{"compound": "β-Li3N", "space_group": "P63/mmc", "system": "ion: Li, by: vacancy", "method": "the learned potential PET-MAD (on structures that it relaxed and DFT didn't)", "migration barrier for Li by vacancies, by a learned potential [eV]": 0.11, "migration barrier for Li by vacancies in all three directions, by a learned potential [eV]": 0.11}
{"compound": "tetragonal Li3(SO4)Cl", "space_group": "P4/nmm", "system": "ion: Li, by: vacancy", "method": "the learned potential PET-MAD (on structures that it relaxed and DFT didn't)", "migration barrier for Li by vacancies, by a learned potential [eV]": 0.13, "migration barrier for Li by vacancies in all three directions, by a learned potential [eV]": 0.33}